DFT results

G0W0@r2SCAN (with r2SCAN's spin-orbit coupling added) run on Ta2BaO6 (P6_3/mcm, No. 193) finished: theoretical direct bandgap Eg,dir (G0W0 with SOC) = 6.61 eV, theoretical Eg,dir − Eg (G0W0+SOC) = 0.13 eV
r2SCAN+D4 run on AsBr3Cl4 (P2_12_12, No. 18) finished: total magnetic moment per atom = 0.00 μ_B/atom
PBE+U run on SnMnF4 (I4_1md, No. 109) finished: mass density = 4.16 g/cm³
r2SCAN+U run on Mn2LaBaO6 (Fm-3m, No. 225) finished: modulus of rigidity (G) = 106 GPa, Young's modulus = 265 GPa